DFT results

When cubic hafnium diselenide (Pa-3, No. 205) is calculated with LDA (remark: doubtful: it includes the strain energy of another functional's geometry), the energy difference ΔE with respect to the octahedral 1T phase is 294.2 meV atom⁻¹.